* As1 Eu2 P3 Rh4 (Amm2, #38): PET-OMat-S (machine-learned potential) Hill shear modulus 48.74 GPa, VRH Young's modulus 121.7 GPa, Poisson's ratio (Hill) 0.248, polycrystalline longitudinal sound velocity 4.106 km/s, transverse wave speed c_T in a polycrystalline solid 2.376 km/s, Debye temperature (elastic) 305.4 K
* Pt1 Si1 Zn1 (P4/nmm, #129): DFT-r2SCAN density of electronic states g(E) within roughly 0.2 eV on either side of the Fermi level 0.334 states/eV per atom, directionally averaged bare plasma frequency 7.322 eV, intraband plasma frequency ω_p (E ∥ ab) 7.896 eV, ω_p ∥ c 6.010 eV, bulk resistivity × MFP, directional mean 9.577 10⁻¹⁶ Ω m², product of resistivity and electron mean free path in the ab plane 8.381 10⁻¹⁶ Ω m²
* As1 I1 Te1 (P21/m, #11): DD-PBE0 calculated energy band gap 1.21 eV
* Al3 C2 Ga5 O8 (P1, #1): DFT-PBEsol atomic volume 13.2 Å³/atom
* Ag1 At2 H4 Li5 (C222, #21): optB88-vdW atomic volume 16.2 Å³/atom
* Cd2Ag3 (Immm), -1.5% uniaxial strain along [001]: DFT-r2SCAN wavenumber of the lowest-lying optical phonon at the Brillouin zone centre (negative if imaginary) 48.59 cm^-1
* YZrTaO6 (P42nm): r2SCAN+rVV10 CBM effective mass 1.63 m₀
* Ga1 Ge3 H12 N1 (R3m, #160): r2SCAN+D3(BJ) wavenumber of the lowest-lying optical phonon at the Brillouin zone centre (negative if imaginary) -57.81 cm^-1
* B4 Nb3 (Immm, #71), +1.5% [010]/[001] shear strain: PET-OMat-S (machine-learned potential) wavenumber of the lowest-lying optical phonon at the Brillouin zone centre (negative if imaginary) 189.0 cm^-1
* NaLuRuH6 (F-43m): DFT-HSE06 (remark: doubtful: it includes the strain energy of another functional's geometry) formation enthalpy -0.60 eV atom⁻¹
* Cs1 Nb1 O3 (P4mm, #99), keeping the TlNbO3 lattice: evGW0@PBEsol calculated direct band gap 4.343 eV
* Al2 Ba1 O9 Sr2 Zr1 (P-3m1, #164): r2SCAN+SOC density of electronic states g(E) within roughly 0.4 eV on either side of the Fermi level 0.618 states/eV per atom
* Li5Pd (P-62m): DFT (LDA) atomic volume 14.9 Å³/atom
* Al2 As3 In2 N1 (P-4m2, #115): BEEF-vdW atomic volume 23.1 Å³/atom
* Ge2 Ir1 Pd1 (Pmc21, #26): DFT-PBEsol wavenumber of the lowest-lying optical phonon at the Brillouin zone centre (negative if imaginary) 79.51 cm^-1, EPC constant λ 0.248, mean free path of electrons at 300 K 10.60 nm
* Ba1 F1 P1 Sr1 (P4/nmm, #129): r2SCAN+D4 (remark: without LO-TO splitting) highest-frequency Γ mode without LO–TO splitting 247 cm^-1
* BiNbO4 (Cmc21): DFT-HSE06 (remark: doubtful) CBM effective mass 0.91 m₀
* Fe1 Ir2 Zr1 (P4/mmm, #123): LDA+SOC magnetic moment 0.39 μ_B/atom
* Sr2TaNbO7 (Cm), -4.5% biaxial strain in the (001) plane: DFT-r2SCAN length of lattice vector a 6.587 Å, unit-cell edge length b 9.848 Å, cell parameter along the c axis 5.978 Å, ρ 4.896 g cm⁻³, avg. NN distance r_NN 1.958 Å, shortest bond length from Sr to its first coordination sphere 2.379 Å
* Hf1 In1 Ir1 Mg1 (F-43m, #216): rSCAN hole effective mass (harmonic mean over directions) 0.545 m₀
* Al5 As5 Ga1 P1 (P3m1, #156): DFT-PBEsol CBM effective mass 0.12 m₀
* Bi1 Pb2 Sr1 (P4/mmm, #123), (110) plane strained biaxially by -1.6%: sX-LDA calculated energy band gap 0.00 eV
* Ag2 S4 Sn1 Zn1 (I-42m, #121): optB88-vdW atomic volume 23.4 Å³/atom
* ordered GaAs0.5Sb0.5 (P3m1, #156), at p = 6 GPa: r2SCAN0 calculated energy band gap 1.15 eV [experimental value: GaAs0.5Sb0.5 (alloy, F-43m) at ambient pressure: band gap 0.81 eV]